Sn2GeS3 in No. 15, on the lattice of Sn2GeSe3; PBEsol; calculated band gap 0.00 eV
Zn3Hg3CdSe7 in No. 160; HSE06; calculated band gap 0.66 eV
Si2PN3 in No. 4, on the lattice of Ge2PN3; evGW0@r2SCAN; calculated band gap 2.72 eV
C8H6S2 in No. 14, -1.5% uniaxial strain along [001]; DD-r2SCANH; calculated band gap 4.77 eV